Calculated properties

Task: estimate the DFT (PBEsol) result for a neutral copper-on-platinum antisite (CuPt) (next to 4 Cu and 8 Pt) in Cu2 Pt3 (#83) (calculated in a cell of 30 atoms).
Answer: D(E) averaged from about 0.4 eV below to about 0.4 eV above EF 0.977 states/eV per atom

Task: estimate the r2SCAN+D3(BJ)-ATM result for O4 Sr5 (#87).
Answer: heat of formation -2.61 eV/atom

Q: What does r2SCAN+rVV10 give for Nb1 Se4 W1 (#51)?
A: The D(E) averaged from about 0.4 eV below to about 0.4 eV above EF is 0.439 states/eV per atom.

Task: estimate the DFT (PBEsol) result for iron substituting for copper (FeCu) in rhombohedral ScCuO₂ (1 in every 7 substituted) (remark: doubtful: the run may have ended in a false, metastable or unconverged electronic or spin state).
Answer: energy of substitution 0.89 eV

Task: estimate the HISS result for Ag1 C2 Nb4 Sn1 (#187).
Answer: D(E) averaged from about 0.2 eV below to about 0.2 eV above EF 0.444 states/eV per atom

Task: estimate the PBEsol+DMFT result for a (001) slab of Ge1 Mn1 Y1 (thickness ≈ 14 Å, indices referred to the ordered cell, La substituted for the outermost Y).
Answer: largest lasting magnetic moment of any d shell in the paramagnetic regime 2.461 μ_B and maximum instantaneous local moment of a d shell 2.940 μ_B

Task: estimate the DFT (PBEsol) result for the ordered Zr₀.₅Ti₀.₅Si (100) surface (#31) (d_slab = 5.6 Å).
Answer: average nearest-neighbor distance ⟨dNN⟩ 2.487 Å, slab thickness between the outermost nuclei 3.886 Å and shortest interatomic distance d_min 2.384 Å

Task: estimate the mBEEF result for a (110) slab of Ga2 Ir1 Sc1 (thickness ≈ 8 Å, indices referred to the ordered cell, Mg substituted for the outermost Sc).
Answer: work function Φ 3.97 eV

Task: estimate the DFT (PBEsol) result for the Mo1 Pd2 (101̄1) surface (#166) (d_slab = 11.9 Å).
Answer: work function Φ 4.92 eV

Q: What does r2SCAN meta-GGA give for potassium substituting for strontium (KSr) in In1 Pd4 Sr1 (#216) (25% K-doped) (remark: doubtful)?
A: The D(E) averaged from about 0.4 eV below to about 0.4 eV above EF is 0.442 states/eV per atom.

Task: estimate the r2SCAN meta-GGA result for the Mg1 S1 Se2 Zn2 (100) surface (#119) (d_slab = 4.0 Å).
Answer: CBM depth below vacuum 3.17 eV

Q: What does DFT (PBEsol) give for In4GaAs5 (R3m)?
A: The heat of formation is -0.20 eV/atom.

Task: estimate the vdW-DF-C09 result for sulfur substituting for selenium (SSe) in shandite-type Ni₃In₂Se₂ (1 in every 8 substituted) (remark: doubtful: it includes the strain energy of another functional's geometry).
Answer: energy of substitution -0.80 eV

Q: What does DFT (PBEsol) give for HfZrSbAs (P-6m2)?
A: The heat of formation is -0.95 eV/atom.

Task: estimate the HSE06 hybrid DFT result for silver substituting for platinum (AgPt) (13-fold site) in Ge1 Pd1 Pt2 (#69) (1 in every 16 substituted).
Answer: D(E) averaged from about 0.4 eV below to about 0.4 eV above EF 0.206 states/eV per atom

Q: What does HSEsol give for As1 In3 N1 Sb1 (#8)?
A: The volume per atom is 24.9 Å³/atom.

Q: What does r2SCAN meta-GGA give for Au2 Ba1 Mg1 (#166)?
A: The volume per atom is 27.0 Å³/atom.

Q: What does DD-r2SCANH give for selenium substituting for oxygen (SeO) in C2 O6 Sr1 Zn1 (#148) (1 in every 24 substituted)?
A: The computed largest energy gap near the Fermi level is 6.614 eV and the computed energy gap between occupied and unoccupied states is 6.614 eV.

Q: What does HSE06 hybrid DFT give for Sc3NO3 (P21/m)?
A: The heat of formation is -3.19 eV/atom.

Task: estimate the r2SCAN meta-GGA result for a neutral missing ruthenium atom (VRu) in Al3 Cu1 Ni1 Ru1 (#156) (calculated in a cell of 36 atoms).
Answer: D(E) averaged from about 0.4 eV below to about 0.4 eV above EF 0.392 states/eV per atom

Q: What does AM05 give for CoPS (Pmn21)?
A: The computed energy gap between occupied and unoccupied states is 0.026 eV.

Task: estimate the HSE06 hybrid DFT result for the Mg1 Pb3 S3 Se1 (010) surface (#8) (d_slab = 8.2 Å).
Answer: CBM depth below vacuum 3.00 eV

Task: estimate the r2SCAN meta-GGA result for Be1 Hg3 S2 Te2 (#38).
Answer: density 7.090 g/cm^3, average nearest-neighbor distance ⟨dNN⟩ 2.487 Å, lattice parameter a 4.191 Å, b lattice parameter 8.620 Å, unit-cell parameter c 12.06 Å and average nearest-neighbor distance around Te (CN = 4) 2.713 Å

Task: estimate the AK13 result for V substituting for Sr in Sr2SnO4 (Cmce) (25% V).
Answer: cell spin magnetic moment 1 μ_B and largest local magnetic moment (spin contribution) 1.046 μ_B